Computed values

Task: estimate the PBE0@PBE result for BaSrZr2O6 (Imm2).
Answer: theoretical band gap 6.1 eV

Task: estimate the HSE06 result for Sr2Pd4As3Sb (P-4m2) (remark: doubtful: it includes the strain energy of another functional's geometry).
Answer: energy of formation -0.9 eV per atom